Computed values

amorphous Ga-Zn-O with Ga:Zn = 5:1, O atom (bonded to 3 Ga; 2.56 Å from the defect) at an O vacancy with one H 2.2 Å away (charge -1; as H on metal; the missing O was bonded to 2 Ga and 1 Zn; the metals nearest to the vacant site are Ga at 1.6 Å, Ga at 1.7 Å, Zn at 2.4 Å, Ga at 3.0 Å and Ga at 3.1 Å) by DFT-r2SCAN (remark: such values missed their lab check; a learned potential made the glass; metals trap two of the electrons) → ¹⁷O quadrupole coupling constant (C_Q) 4.68 MHz, asymmetry parameter η of the electric field gradient tensor 0.27
amorphous In-Zn-O with In:Zn = 1:2, O atom (bonded to 4 Zn; 3.10 Å from the defect) at an O vacancy with one H 3.9 Å away (charge -1; as H on metal; the missing O was bonded to 1 In and 3 Zn; the metals nearest to the vacant site are In at 1.7 Å, Zn at 1.8 Å, In at 2.4 Å, In at 2.5 Å and Zn at 3.2 Å) by HSE06 on r²SCAN geometries (remark: such values missed their lab check; a learned potential made the glass; it may ionize in a larger cell; metals trap two of the electrons, and in HSE06 such forms are almost never as stable as charge +1; includes a lasting rearrangement of the glass) → ¹⁷O quadrupole coupling constant (C_Q) -3.42 MHz
amorphous In-Ga-Zn oxide (In:Ga:Zn = 2:1:3), O atom (bonded to 1 In and 3 Zn; 2.93 Å from the defect) at an O vacancy with one H 2.6 Å away (charge -1; as H on metal; the missing O was bonded to 3 In and 1 Zn; the metals nearest to the vacant site are In at 1.8 Å, Zn at 2.3 Å, In at 2.3 Å, In at 2.6 Å and Zn at 2.8 Å) by LAK on r²SCAN geometries (remark: such values missed their lab check; a learned potential made the glass; it may ionize in a larger cell; metals trap two of the electrons, and in HSE06 such forms are almost never as stable as charge +1; the sign means little, as η is near 1) → ¹⁷O quadrupole coupling constant (C_Q) 2.13 MHz
amorphous 1:1:4 indium-gallium-zinc oxide, O atom (bonded to 1 Ga and 2 Zn; 3.30 Å from the defect) at interstitial H (charge -1; as a hydroxyl; nearest metals Zn at 2.3 Å, Zn at 2.7 Å, Zn at 2.7 Å, Ga at 2.8 Å and In at 2.8 Å) by DFT-r2SCAN (remark: such values missed their lab check; a learned potential made the glass; metals trap two of the electrons, and in HSE06 such forms are almost never as stable as charge +1; includes a lasting rearrangement of the glass) → ¹⁷O quadrupole coupling constant (C_Q) 4.48 MHz, asymmetry parameter η of the electric field gradient tensor 0.28
amorphous form of Ga2O3, O atom (bonded to 3 Ga; 3.16 Å from the defect) at an O vacancy (charge +2; the missing O was bonded to 2 Ga; nearest metals Ga at 2.5 Å, Ga at 2.9 Å, Ga at 3.2 Å, Ga at 3.4 Å and Ga at 3.6 Å) by LAK on r²SCAN geometries (remark: such values missed their lab check; a learned potential made the glass; includes a lasting rearrangement of the glass) → ¹⁷O quadrupole coupling constant (C_Q) 6.63 MHz
amorphous form of In2O3, O atom (bonded to 4 In; 3.80 Å from the defect) at an O vacancy (charge 0; the missing O was bonded to 3 In; nearest metals In at 1.9 Å, In at 2.0 Å, In at 2.3 Å, In at 2.5 Å and In at 3.4 Å) by LAK on r²SCAN geometries (remark: such values missed their lab check; a learned potential made the glass; it may ionize in a larger cell; includes a lasting rearrangement of the glass; the sign means little, as η is near 1) → ¹⁷O quadrupole coupling constant (C_Q) 2.55 MHz
amorphous In-Zn-O with In:Zn = 1:1, O atom (bonded to 2 In and 2 Zn at 1.98 to 2.17 Å), defect-free, melt-quenched sample 6 by r²SCAN with semicore states (remark: such values missed their lab check; a learned potential made the glass; the sign means little, as η is near 1) → ¹⁷O quadrupole coupling constant (C_Q) 2.99 MHz
amorphous In-Ga-Zn oxide (In:Ga:Zn = 1:3:6), O atom (bonded to 1 Ga and 3 Zn at 1.91 to 2.10 Å), defect-free, quenched sample 6 by LAK on r²SCAN geometries (remark: such values missed their lab check; a learned potential made the glass; the sign means little, as η is near 1) → ¹⁷O quadrupole coupling constant (C_Q) -2.40 MHz
amorphous In-Ga-Zn oxide (In:Ga:Zn = 3:2:1), O atom (bonded to 2 In and 1 Ga at 1.82 to 2.15 Å), defect-free, quenched sample 5 by r²SCAN with semicore states (remark: such values missed their lab check; a learned potential made the glass) → ¹⁷O quadrupole coupling constant (C_Q) 3.67 MHz
amorphous 1:2:1 indium-gallium-zinc oxide, O atom (bonded to 1 In, 1 Ga and 1 Zn; 3.22 Å from the defect) at interstitial H (charge -1; as H on metal; nearest metals Ga at 1.6 Å, Ga at 2.7 Å, Zn at 2.7 Å, Zn at 3.0 Å and Zn at 3.3 Å) by HSE06 on r²SCAN geometries (remark: such values missed their lab check; a learned potential made the glass; usually not the lowest form at this charge; the sign means little, as η is near 1) → ¹⁷O quadrupole coupling constant (C_Q) 5.43 MHz
amorphous In-Zn-O with In:Zn = 2:1, O atom (bonded to 1 In and 2 Zn; 3.46 Å from the defect) at an O vacancy holding one H (charge +1; as H on metal; the missing O was bonded to 3 In and 1 Zn; nearest metals In at 2.0 Å, Zn at 2.2 Å, In at 2.2 Å, In at 2.7 Å and Zn at 3.3 Å) by LAK on r²SCAN geometries (remark: such values missed their lab check; a learned potential made the glass) → ¹⁷O quadrupole coupling constant (C_Q) 2.13 MHz
amorphous In-Zn oxide (In:Zn = 1:5), O atom (bonded to 1 In and 3 Zn; 2.94 Å from the defect) at an O vacancy holding one H (charge +1; as H on metal; the missing O was bonded to 4 Zn; nearest metals Zn at 1.9 Å, Zn at 2.0 Å, Zn at 2.1 Å, Zn at 3.1 Å and Zn at 3.1 Å) by DFT-r2SCAN (remark: such values missed their lab check; a learned potential made the glass) → ¹⁷O quadrupole coupling constant (C_Q) -1.44 MHz, asymmetry parameter η of the electric field gradient tensor 0.64
amorphous 5:1:6 indium-gallium-zinc oxide, O atom (bonded to 2 In and 2 Zn; 2.70 Å from the defect) at interstitial H (charge -1; as H on metal; nearest metals Zn at 1.7 Å, Zn at 1.9 Å, In at 2.3 Å, Zn at 2.5 Å and Zn at 3.1 Å) by DFT-r2SCAN (remark: such values missed their lab check; a learned potential made the glass; usually not the lowest form at this charge; includes a lasting rearrangement of the glass) → ¹⁷O quadrupole coupling constant (C_Q) 5.57 MHz, asymmetry parameter η of the electric field gradient tensor 0.37
amorphous 3:1:1 indium-gallium-zinc oxide, O atom (neighbours Ga at 2.04 Å (which has 5 O), In at 2.14 Å (5 O), Zn at 2.18 Å (4 O), In at 2.29 Å (6 O); 2.96 Å from the defect) at an O vacancy (charge +2; the missing O was bonded to 4 In; nearest metals In at 2.2 Å, In at 2.6 Å, In at 2.7 Å, In at 3.1 Å and In at 3.6 Å) by HSE06 on r²SCAN geometries (remark: such values missed their lab check; a learned potential made the glass) → ¹⁷O quadrupole coupling constant (C_Q) -3.03 MHz, asymmetry parameter η of the electric field gradient tensor 0.81
amorphous In-Ga-Zn oxide (In:Ga:Zn = 1:4:1), O atom (bonded to 1 Ga and 3 Zn; to 1 Ga and 2 Zn without the defect; 3.71 Å from the defect) at interstitial H (charge +1; as a hydroxyl; nearest metals Ga at 2.4 Å, Ga at 2.4 Å, Zn at 2.4 Å, Ga at 2.8 Å and Zn at 3.1 Å) by DFT-r2SCAN (remark: such values missed their lab check; a learned potential made the glass) → ¹⁷O quadrupole coupling constant (C_Q) -2.28 MHz, asymmetry parameter η of the electric field gradient tensor 0.18
amorphous In-Ga-O with In:Ga = 1:2, O atom (bonded to 2 In and 1 Ga; 2.80 Å from the defect) at an O vacancy holding one H (charge +1; as H on metal; the missing O was bonded to 3 Ga; nearest metals Ga at 1.6 Å, Ga at 2.8 Å, Ga at 2.9 Å, In at 3.1 Å and Ga at 3.5 Å) by DFT-r2SCAN (remark: such values missed their lab check; a learned potential made the glass; the sign means little, as η is near 1) → ¹⁷O quadrupole coupling constant (C_Q) -4.02 MHz, asymmetry parameter η of the electric field gradient tensor 0.90